crystal & space group & case & method & energy relative to the Cm order with 44% unlike pairs [meV/atom] \\
\hline
MgZn2O3 & Cm & Cm order with 39% unlike pairs & LDA & 0.622 \\
GaAl2N3 & Cm & ordered, space group Cm, 39% unlike pairs & MACE-MPA-0 (machine-learned potential) & -3.449 \\
Cd2SSe & Cm & Cm order with 56% unlike pairs & PET-OMAD-S (machine-learned potential) & -1.540 \\
CdZn2Te3 & Cm & ordered, space group Cm, 39% unlike pairs & PET-OMat-S (machine-learned potential) & -2.125 \\
AlGaAs2 & Cm & - & PET-OMat-S (machine-learned potential) & 0.078 \\